{"compound": "Ge1 Hf3 O8", "space_group": "P-43m, No. 215", "method": "PBEsol", "shear modulus (Hill average) [GPa]": 99.75, "Young's modulus (Hill average) [GPa]": 263.9, "elastic constant C11 [GPa]": 421.1, "elastic constant C12 [GPa]": 162.2, "elastic constant C44 [GPa]": 83.70}
{"compound": "In4NPAs2", "space_group": "I-4", "method": "PBEsol", "shear modulus (Hill average) [GPa]": 30.66, "Young's modulus (Hill average) [GPa]": 80.55, "elastic constant C11 [GPa]": 100.2, "elastic constant C12 [GPa]": 58.55, "elastic constant C13 [GPa]": 58.77, "elastic constant C33 [GPa]": 96.01}
{"compound": "In1 Ru6 V4 Zn1", "space_group": "I4/mmm, No. 139", "method": "PET-MAD-S 1.6 (machine-learned potential)", "shear modulus (Hill average) [GPa]": 86.45, "Young's modulus (Hill average) [GPa]": 226.1, "highest zone-centre vibration of the computed cell [cm⁻¹]": 317.9, "energy of mixing from V2Ru3Zn and V2Ru3In in the P4/mmm structure [meV/atom]": 5.409, "Poisson's ratio (Hill average)": 0.308, "longitudinal speed of sound in a polycrystal [km/s]": 5.653}
{"compound": "MgBeSn2As4", "space_group": "I-4", "method": "PET-OMAD-S (machine-learned potential)", "shear modulus (Hill average) [GPa]": 26.12, "Young's modulus (Hill average) [GPa]": 67.70, "elastic constant C11 [GPa]": 75.69, "elastic constant C12 [GPa]": 43.92, "elastic constant C13 [GPa]": 43.82, "elastic constant C33 [GPa]": 84.19}